Within DD-RSH-CAM, interstitial Ar in galena (PbS) in Fm-3m (remark: a lower state may be missing; this method missed its lab check) is found to have an only stable charge of 0.00 e.
Ir_i in amorphous CaMgSi$_{2}$O$_{6}$ (q = 0, ensemble mean over amorphous models, lowest-energy site in each) was studied in r2SCAN (remark: not checked against measurements; a learned potential made the glass), where its solution energy (against bulk Ir) equals 3.79 eV and its solution energy (against a free Ir atom) equals -3.32 eV.
The Ca$_{Ga}$-Vac$_{O}$ associate in β-Ga$_{2}$O$_{3}$ in C2/m, monoclinic (charge +2, spin 1/2, on the Ga site with 4 O at a mean 1.84 Å and the O site with 3 Ga at a mean 1.91 Å, about C1 symmetry, nucleus: Ca with 5 O at 2.10 to 2.71 Å, part of the defect, 2.34 Å from the atom with the most spin) was studied in DD-PBE0 on HSE06 geometries (remark: the isotropic part lacks core polarization), where its isotropic ⁴³Ca hyperfine coupling a equals 3.12 MHz and its axial ⁴³Ca hyperfine coupling b (A∥ = a + 2b) equals -0.15 MHz.
the aqueous cleavage of the Si-N bond of Si(NH2)2(OH)-NHSiH3 (a cluster model of silicon nitride) by F⁻ (2 further explicit waters, etchant at 1 mol/L, associative path) was studied in ωB97M-V/SMD//B3LYP-D4 (remark: this method missed its lab check; in ωB97M-V/SMD it lies below a neighboring minimum, so is no barrier from that side), where its Gibbs energy of the third transition state relative to the separated reactants (Si-N breaks and H transfer, 25 °C) equals 60.1 kJ/mol.
F on O's site next to La on Al's site in α-Al2O3 in R-3c (charge 0, spin 1/2, about C1 symmetry, nucleus: Al with 5 O at 1.78 to 2.07 Å, 2.79 Å from the atom with the most spin) was studied in HSE06 (remark: this charge is never the stable one; the sign means little, as η is near 1), where its quadrupole coupling eQVzz/h of ²⁷Al equals -4.74 MHz and its field-gradient asymmetry η equals 0.99.
Within r2SCAN, S at the Σ5 (001) twist grain boundary in fcc Ir (substituting for Ir, 2.71 solute atoms per nm²) (remark: the solute changed the boundary's structure) is found to have a shortest S-Ir distance of 2.20 Å, a Bader charge of the S solute of -0.24 e and an expansion normal to the boundary, relative to the clean one of 0.02 Å.
Within PBEsol ΔSCF on r2SCAN geometries, Lu on Hf's site next to Ti on Hf's site in monoclinic HfO2 in P21/c (charge -1, atom: O with 1 Ti at 1.83 Å, 1 Hf at 2.15 Å and 1 Lu at 2.21 Å, 1.8 Å from the defect) (remark: such values missed their lab check) is found to have a core-level O 1s binding-energy shift (relative to the same site in the perfect crystal) of -0.20 eV and a core-level O 1s binding-energy shift (relative to the mean over O's sites in the perfect crystal) of -0.43 eV.
A Zn atom (bonded to 4 O; to 5 O without the defect; 2.47 Å from the defect) at an O vacancy holding two H (charge 0; as two H on metals; the missing O was bonded to 3 In and 1 Zn; nearest metals In at 2.0 Å, In at 2.1 Å, Zn at 2.5 Å, In at 2.6 Å and Zn at 3.2 Å) in a-InGaZnO (In:Ga:Zn = 2:1:3) was studied in r2SCAN (remark: not checked against measurements; a learned potential made the glass; with the core hole its sign may differ), where its initial-state Zn 1s binding-energy shift (relative to its element's mean in the defect-free film) equals 0.15 eV and its initial-state Zn 1s binding-energy shift (relative to the same atom without the defect) equals 0.23 eV.
Within r2SCAN, an In atom (neighbours O at 2.12, 2.14, 2.16, 2.17 and 2.32 Å; nearest metal Zn at 3.07 Å; 5.14 Å from the defect) at an O vacancy with one H 2.6 Å away (charge 0; as H on metal; the missing O was bonded to 4 In; the metals nearest to the vacant site are In at 2.1 Å, In at 2.2 Å, In at 2.6 Å, In at 2.7 Å and Ga at 3.6 Å) in amorphous InGaZnO$_{4}$ with a low mass density of 5.53 g cm⁻³ (remark: not checked against measurements; a learned potential made the glass; this method's Ga and In couplings were 30 to 70% too small in two measured radicals; the isotropic part lacks core polarization; this form is never the stable one in HSE06) is found to have an isotropic ¹¹⁵In hyperfine coupling of 15.7 MHz, a principal ¹¹⁵In hyperfine value (smallest in size) of 15.0 MHz, a principal ¹¹⁵In hyperfine value (middle in size) of 15.5 MHz and a principal ¹¹⁵In hyperfine value (largest in size) of 16.7 MHz.
The C$_{Ge}$-O$_{i}$ associate in diamond-cubic Ge in Fd$\bar{3}$m, cubic (at the measured lattice, charge 0, Cs symmetry, local vibrational mode: the highest of 5, an asymmetric Ge-O-Ge stretch) was studied in r2SCAN, where its harmonic wavenumber equals 862 cm-1, its harmonic wavenumber (64-site cell, one k-point) equals 874 cm-1 and its harmonic wavenumber (¹⁸O in place of ¹⁶O at the defect's O) equals 818 cm-1.
A freestanding 1.75 nm (100) film of CoSi in P2$_{1}$3, cubic (film of 32 atomic layers, two mixed Co/Si surfaces cut 0.87 Å above the underlying Co/Si layer, top surface covered with an ordered oxygen adlayer of 5.2 atoms nm⁻²) was studied in r2SCAN (remark: magnetic here, unlike the bulk, perhaps spuriously), where its height of O above the film's highest atom equals 0.99 Å, its shortest distance from adsorbed O to Si equals 1.72 Å and its shortest distance from adsorbed O to Co equals 1.96 Å.
Within HSE06, the Ge$_{Sn}$-Vac$_{Sn}$ associate in cassiterite (SnO$_{2}$) (minimum-energy geometry along the jump path) (remark: depends on the cell's size; a rival form or path lies close; not checked against measurements) is found to have a relaxation volume (charge -4, Fermi level at the valence band top) of 2.7 Å³ and a relaxation volume (charge -4, Fermi level at the conduction band bottom) of -32.6 Å³.
Within r2SCAN, a Si dangling bond (backed by three Si, a centre of the Pb family) near the interface of Si$_{4}$O$_{5}$N$_{2}$ on a Si(001) substrate (0.9 Å into the Si from interface 1, total charge -1, reaction: Si-H → bare Si + H in a nearby bond) (remark: one path at one site in one model; an end point may not be fully relaxed; more than one step, with one saddle converged; the path dips below its end; the products have a lower arrangement; only H's modes are counted; the same calculation in HSE06 missed its lab check) is found to have a zero-point correction to the forward barrier (with hydrogen) of -0.062 eV, a zero-point correction to the forward barrier (with deuterium) of -0.044 eV, a zero-point correction to the reverse barrier (with hydrogen) of -0.047 eV, a zero-point correction to the reverse barrier (with deuterium) of -0.033 eV, a zero-point correction to the reaction energy (with hydrogen) of -0.015 eV and a zero-point correction to the reaction energy (with deuterium) of -0.011 eV.
Within LDA, wurtzite ZnO with Sc on 8.33% of the cation sites and compensating vacancies on 4.17% of the cation sites (stress-free, one quasi-random Zn42Sc4O48 cell, uniform polarization reversal through the layered hexagonal structure) (remark: the same calculation in r2SCAN+rVV10 missed its lab check; real films switch at far lower fields) is found to have an intrinsic coercive field from the path's steepest slope (forward) of 11.4 MV/cm and an intrinsic coercive field from the path's steepest slope (backward) of 11.4 MV/cm.
Within r2SCAN, Au on Si's site near the interface of SiO2 on Si0.75Ge0.25(001) strained to Si (3.6 Å from interface 1 on the Si$_{0.75}$Ge$_{0.25}$ side) (remark: one site in one model) is found to have a transition level above valence band of Si0.75Ge0.25 (0/-1) of 0.03 eV.
Within harmonic transition-state theory on RPBE//rev-vdW-DF2, the reaction Sc(cyclo[CCHCHCHCH])(Me-amd)(Cp)* → Sc(Me-amd)(Cp)* + cyclo[CCHCHCHCH]* on Sc/Si-terminated ScSi(010) (axes c < a < b) (Me-amd: N,N'-dimethylacetamidinate) (remark: the saddle is mainly another motion than the bond's breaking) is found to have a log10 of the backward rate constant in s⁻¹ (300 °C, per site at unit coverages) of 7.4.
A surface O atom (bonded to 2 La, and to Ti of the adsorbate; 0.1 Å below the adsorbate-free surface's top heavy atom) beside the adsorbed product of the step O-Ti(NMe2)3* + H2O → O-Ti(NMe2)2(OH)* + HNMe2 (earlier: Ti(NMe2)4 binds at O-H and loses NMe2 as HNMe2) on hydroxylated hexagonal La2O3(0001), with 10.0 OH per nm² (coverage 0.83 per nm²) was studied in r2SCAN on r2SCAN+rVV10 geometries (remark: one of several forms of this termination; the surface is metastable, as it has a lower form; the product may have lower forms; a little less sure, as it converged slowly), where its Bader charge of O (with the core hole, counting its charge) equals -0.76 e.
the reaction Al(iPr-amd)(C2H5)2* → Al(iPr-amd)(C2H5)* + C2H5* on Al/Cu-terminated θ-CuAl2(101) (iPr-amd: N,N'-diisopropylacetamidinate) was studied in harmonic transition-state theory on optB88-vdW//rev-vdW-DF2 (remark: the same calculation in rev-vdW-DF2 missed its lab check on barriers), where its log10 of the forward rate constant in s⁻¹ (200 °C) equals 7.6, its log10 of the forward rate constant in s⁻¹ (300 °C) equals 8.4, its log10 of the forward rate constant in s⁻¹ (400 °C) equals 9.0, its log10 of the backward rate constant in s⁻¹ (300 °C, per site at unit coverages) equals 3.0 and its log10 of the reaction probability per collision from the gas (300 °C) equals -1.8.
The reaction HCl(g) → HCl(surface, split or whole) on rearranged form of amorphous SiO2 with OH, after adsorbing 1.4 HCl per nm² (1.45 nm² cell) was studied in HSE06//r2SCAN+rVV10 (remark: not checked against measurements; a rebuilt layer, which a real surface needn't reach; one patch of a glass that a learned potential made), where its mean reaction energy (from 0.7 per nm² up to this coverage) equals -0.44 eV.
Within HSE06 at r2SCAN's lattice, the F$_{N}$-P$_{N}$ associate in wurtzite GaN in P6$_{3}$mc, hexagonal (Cs-symmetric defect, net charge +2) is found to have a mean distance from P to 4 Ga neighbours (for the defect's P, 72-site cell, one k-point) of 2.207 Å and a mean distance from F to 4 Ga neighbours (for the defect's F, 72-site cell, one k-point) of 2.206 Å.
A Si dangling bond (backed by two Si and one Ge, a model of the Pb1 centre) near the interface of SiO$_{2}$ on Si$_{0.5}$Ge$_{0.5}$(001) coherently strained to Si (1.0 Å into the Si0.5Ge0.5 from interface 1, total charge 0, reaction: Si• + H2O → Si-OH + H) was studied in r2SCAN+rVV10 + transition-state theory with a kT/h prefactor (remark: one path at one site in one model; the released atom ends up bonded, not free; an end point may not be fully relaxed; the products have a lower arrangement; the end differs between HSE06 and r2SCAN; not checked against measurements), where its log10 of the zero-point-corrected reverse rate per second (at 125 °C) equals 2.7 and its log10 of the zero-point-corrected reverse rate per second (at 400 °C) equals 7.1.
Within r2SCAN-D4/SMD//B3LYP-D4, Al-Sb bond breaking by H$_{3}$PO$_{4}$(aq) in AlSb modeled as an Al(OH)$_{2}$(H$_{2}$O)-SbH$_{2}$ cluster (with 3 extra explicit water molecules and 1 M etchant, route where the new group first attaches to the metal) (remark: this method missed its lab check; includes the metal's uptake of water; the metal may hold too few waters) is found to have a Gibbs energy of the second transition state relative to the separated reactants (Al-Sb breaks, 25 °C) of -25.5 kJ/mol, a Gibbs energy of the second intermediate relative to the separated reactants (with the bond broken and a new group other than water on the metal, 25 °C) of -61.9 kJ/mol and a Gibbs energy of the third transition state relative to the separated reactants (H transfer, 25 °C) of -66.8 kJ/mol.
An ordered monolayer of the amine C4H11N (R-NH2 → RNH2*, R = butyl) on bare RuO2(110) (2.55 molecules per nm², 1 per cell) was studied in rev-vdW-DF2 (remark: not checked against measurements; r2SCAN+rVV10's magnetism here may be an artefact; without spin, though the layer may be magnetic), where its reaction energy per molecule (from the uncoated surface and the gas, negative if favourable) equals -2.42 eV and its reaction energy per area (from the uncoated surface and the gas, negative if favourable) equals -6.2 eV/nm².
C on Al's site in Al2SbAs in P-4m2 (an ordered alloy) was studied in r2SCAN+rVV10, where its unpaired electrons (charge +1) equals 0.0, its unpaired electrons (charge 0) equals 1, its unpaired electrons (charge -1) equals 0.0 and its local moment on the C atom (charge 0, in its PAW sphere) equals 0.12 μB.
The La$_{Zr}$-Ta$_{Zr}$ associate in monoclinic ZrO$_{2}$ (charge +1, spin 1/2, about C1 symmetry, nucleus: Ta with 7 O at 1.90 to 2.33 Å, part of the defect, 2.12 Å from the atom with the most spin) was studied in DD-PBE0 on HSE06 geometries (remark: transition-metal guests' couplings missed their lab check; a lower, rearranged state exists; the PAW potential made test molecules' isotropic parts too large; the isotropic part lacks core polarization), where its isotropic ¹⁸¹Ta hyperfine coupling a equals -63.4 MHz.
The Vac$_{N}$-H$_{i}$ associate in h-BN in P6$_{3}$/mmc, hexagonal (at the measured lattice, charge 0, atom: N with 3 B at 1.46 to 1.51 Å, 2.4 Å from the defect) was studied in r2SCAN ΔSCF (remark: such values missed their lab check), where its core-level N 1s binding-energy shift (relative to the perfect crystal) equals 0.15 eV, its initial-state part of the N 1s shift (relative to the perfect crystal) equals 0.40 eV and its final-state (screening) part of the N 1s shift (relative to the perfect crystal) equals -0.25 eV.
Within harmonic transition-state theory on r2SCAN+rVV10//rev-vdW-DF2, the reaction Rh(CH$_{2}$CHCH$_{2}$)(CO)$_{2}$* → Rh(CO)$_{2}$* + CH$_{2}$CHCH$_{2}$* on Si-terminated MnP-type RhSi(011) (b < a < c) with 12.6 Si per nm² preadsorbed (slab cell with a surface area of 1.58 nm²) (remark: the same calculation in rev-vdW-DF2 missed its lab check on clean surfaces' barriers; the search may have missed a lower arrangement of the layer; may be too fast, as any rise to the separated fragments isn't counted) is found to have a log10 of the reaction probability per collision from the gas (300 °C) of 0.0.
Within HSE06 at r2SCAN's lattice, the Sn$_{In}$-H$_{i}$ associate in CuAu-I ordered In$_{0.5}$Ga$_{0.5}$As (In and Ga in alternate (001) planes (the real alloy is mostly random), charge 0, Cs symmetry, local vibrational mode: the highest of 3, mainly a stretch of Sn-H) is found to have a harmonic wavenumber (64-site cell, one k-point) of 1447 cm-1.
Within RPBE//rev-vdW-DF2, Zr(C$_{2}$H$_{4}$)Br$_{3}$ adsorbed on the ZrAl$_{3}$(110) surface, D0₂₃ structure, Al-terminated (remark: the same calculation in rev-vdW-DF2 missed its lab check) is found to have a formation energy (against Zr(s), HBr(g), CH4(g) and H2(g)) of -3.28 eV.
interstitial Ag in organosilicate glass (SiCOH) with a CH3/Si ratio of 2/3 (charge state +1, E$_{F}$ at midgap, averaged over the lowest-energy site of each cell) was studied in r2SCAN (remark: not checked against measurements; the glass is a bond-switching model), where its solution energy (against bulk Ag) equals 2.02 eV and its solution energy (against a free Ag atom) equals -0.85 eV.
Within HISS, N substituting for Si, plus added H, near the SiO$_{2}$/Si(001) interface in structural model 3 (within non-crystalline SiO$_{2}$, 0.8 Å from interface no. 1) (remark: one site in one model; a metastable level in HSE06; the passivant doesn't stay bonded at the defect; its depth differs with its charge; the same calculation in HSE06 missed its lab check) is found to have a transition level above valence band of Si (+2/+1) of 0.16 eV.
Within ωB97M-V//ωB97X-D3(BJ), the gas-phase protolysis InF3 + CH3CH(CH3)OH → In(CH3CH(CH3)O)F2 + HF is found to have a reaction enthalpy at 298 K of 12.1 kJ/mol, a Gibbs energy of reaction at 100 °C and 1 bar of 23.5 kJ/mol, a Gibbs energy of reaction at 200 °C and 1 bar of 27.3 kJ/mol, a Gibbs energy of reaction at 300 °C and 1 bar of 31.1 kJ/mol and a Gibbs energy of reaction at 400 °C and 1 bar of 34.9 kJ/mol.